| Formula | Space group | System | Theory | Remark | Result |
|---|---|---|---|---|---|
| Cu3TaS3Te | R3m | - | optB88-vdW | - | mean atomic volume 23 Å^3/atom |
| ordered In0.6Ga0.4P0.4Sb0.6 | C2, monoclinic | biaxially strained by +1.6% in the (010) plane | MACE-MPA-0 (machine-learned potential) | without LO-TO splitting | highest phonon wavenumber at q = 0 (without LO–TO splitting) 316 cm⁻¹ |
| RbSiH2 | C2, monoclinic | - | PBEsol | - | mean atomic volume 23 Å^3/atom |
| Cs2TlCl3 (cesium thallium chloride) | Immm, orthorhombic | biaxially strained by -0.75% in the (001) plane | r²SCAN | - | lowest optical-branch frequency at the BZ center (negative for an imaginary mode) -44.30 cm⁻¹ |
| ZnSiPSb | Cc, monoclinic | - | PBEsol | - | bulk modulus K 72 GPa |
| Ca2CdSi | Fm-3m | - | PET-OMAD-S (machine-learned potential) | - | lowest optical-branch frequency at the BZ center (negative for an imaginary mode) 97.04 cm⁻¹ |
| ordered Zn0.5Cd0.5S0.5Se0.5 | Cm, monoclinic | under an applied pressure of 1 GPa | r²SCAN | - | lowest optical-branch frequency at the BZ center (negative for an imaginary mode) 39.45 cm⁻¹; mean high-frequency relative permittivity 5.875; mean long-wavelength refractive index 2.424 |
| Al5Si (aluminum silicide) | Cmmm, orthorhombic | - | PBEsol | without LO-TO splitting | highest phonon wavenumber at q = 0 (without LO–TO splitting) 324 cm⁻¹ |